Calculated properties

formula; symmetry; case; functional; remark; Seebeck coefficient (1e+18 cm⁻³ doping, 300 K) [μV/K]; Seebeck coefficient (1e+19 cm⁻³ doping, 300 K) [μV/K]; Seebeck coefficient (1e+20 cm⁻³ doping, 300 K) [μV/K]; Seebeck coefficient (1e+21 cm⁻³ doping, 300 K) [μV/K]
Na2TiOS2; P2_1/c; conduction-band electrons; HSE06 + spin-orbit coupling; The electrons are so heavy that they may hop rather than move in bands, which the calculation assumes; -737; -538; -341; -154
Ga2TeSe2; I41md; electrons; r²SCAN + spin-orbit coupling; -; -501; -306; -139; -44